DFT results

## iPrOH adsorbed on bare Ir(111), coverage 0.98 per nm², intact
r²SCAN+rVV10 results
shortest bond from adsorbate O to surface Ir: 2.23 Å
largest change in C-O bond length on adsorption: 0.037 Å
largest change in O-H bond length on adsorption: 0.010 Å